First-principles data

Within HSE06 on r²SCAN geometries, Al interstitial at the Si-core 90° basal Shockley partial dislocation in SiC [P63mc] (4H polytype, Burgers vector 1/3⟨1-100⟩, line along ⟨11-20⟩, glide plane (0001), core structure: glide set, with the double-period reconstruction, one defect per 12.3 Å of line) (remark: not checked against measurements) is found to have a +1/0 charge-state transition energy in the bulk crystal, away from the dislocation, referenced to the bulk valence band edge of 3.12 eV. Interstitial Si at the 90° Shockley partial in Si [Fd-3m] (Burgers vector 1/6⟨112⟩, line along ⟨110⟩, glide plane (111), core structure: glide set, with the double-period reconstruction, one defect per 15.4 Å of line) was studied in HSE06 on r²SCAN geometries (remark: not checked against measurements), where its 0/-1 charge-state transition energy in the bulk crystal, away from the dislocation, referenced to the bulk valence band edge equals 0.96 eV.